* bixbyite In2O3 (Ia-3), N on O's site next to Zn on In's site, charge +1, spin 1/2, on the In site with 6 O at a mean 2.19 Å, about C1 symmetry, nucleus: In with 5 O at 2.16 to 2.20 Å and 1 N at 2.27 Å, 2.27 Å from the atom with the most spin: HSE06 (remark: the isotropic part lacks core polarization) smallest-magnitude principal component of the indium-115 hyperfine interaction -102 MHz, A(¹¹⁵In) principal value (second largest in magnitude) -112 MHz, largest-magnitude principal component of the indium-115 hyperfine interaction -115 MHz